Computed values

Q: What does DFT (r2SCAN) give for Ag2InGaO4 (P-3m1) (at 600 K)?
A: The lattice heat conductivity is 6.0 W/m-K, the isotopically pure lattice thermal conductivity is 6.0 W/m-K, the κph with boundary scattering for 100 nm grains is 4.6 W/m-K, the thermal diffusivity due to phonons is 2.1 mm²/s, the constant-volume heat capacity is 2.93 MJ/(m³ K) and the anharmonic linewidth/frequency (heat-capacity-weighted, %) is 5.8.

Q: What does r2SCAN + SOC give for p-type conduction in BaTiSe3 (P6_3/mmc) (remark: The undoped crystal's own electrons and holes change the coefficient by 10 μV/K or more up to 10²¹ per cm³ at 300 K, up to 10²¹ at 600 K and up to 10²¹ at 900 K, and the second set's often at heavier doping and lower temperature too. Those values, of which some even have their sign reversed, hang on the overlap, and on giving electrons and holes the same relaxation time. r2SCAN can close a real gap. HSE06 gives these bands no gap)?
A: The Seebeck coefficient at 900 K and a carrier concentration of 1e+18 cm⁻³ is 13 uV/K, the Seebeck coefficient at 900 K and a carrier concentration of 1e+19 cm⁻³ is 14 uV/K, the Seebeck coefficient at 900 K and a carrier concentration of 1e+20 cm⁻³ is 19 uV/K and the Seebeck coefficient at 900 K and a carrier concentration of 1e+21 cm⁻³ is 74 uV/K.

Task: estimate the hybrid DFT (HSE06) result for Cr5(PO4)4 (P-1).
Answer: optical dielectric constant 3.11, n 1.76, n_max − n_min 0.048, reflectivity below the band gap 0.076 and electronic contribution to the polarizability 29.5 Å³ per formula unit

Q: What does DFT (r2SCAN) give for NbGa2Al (I-4m2)?
A: The plasma frequency is 2.0 eV, the rms Fermi velocity is 0.44 ×10⁶ m/s, the electronic density of states N(EF) for both spin directions is 0.13 per eV per atom, the EPC constant λ is 0.08, the electron–phonon transport coupling constant λtr is 0.08 and the median phonon energy weighted by α_tr²F(ω)/ω is 30 meV.

Task: estimate the DFT (r2SCAN) result for Mg2VN3 (Cmc2_1) (remark: signs depend on the cell's orientation).
Answer: electronic contribution to the Pockels coefficient r33 2.84 pm/V, electronic contribution to the Pockels coefficient r23 -1.46 pm/V, electronic contribution to the Pockels coefficient r42 -1.33 pm/V, electronic contribution to the Pockels coefficient r13 -0.99 pm/V and electronic contribution to the Pockels coefficient r51 -0.92 pm/V

Task: estimate the r2SCAN + SOC result for p-type conduction in Ag2CdSiS4 (I-42m).
Answer: Seebeck coefficient at 600 K and a carrier concentration of 1e+18 cm⁻³ 678 uV/K, Seebeck coefficient at 600 K and a carrier concentration of 1e+19 cm⁻³ 480 uV/K, Seebeck coefficient at 600 K and a carrier concentration of 1e+20 cm⁻³ 284 uV/K and Seebeck coefficient at 600 K and a carrier concentration of 1e+21 cm⁻³ 122 uV/K

Q: What does r2SCAN+rVV10 and r2SCAN give for Ca5Sn2As6 (Pbam)?
A: The electron Fröhlich coupling constant is 0.362, the polaron binding energy E_pol (electron) is 9.3 meV, the electron polaron effective mass is 0.17 m_0, the hole Fröhlich coupling constant is 0.557, the stabilisation energy of the hole polaron is 14 meV and the h⁺ polaron eff. mass is 0.38 m_0.

Q: What does DFT (r2SCAN) give for Ba2MoO5 (I4mm)?
A: The no is 1.884 and the refractive index for polarisation parallel to the c-axis is 1.787.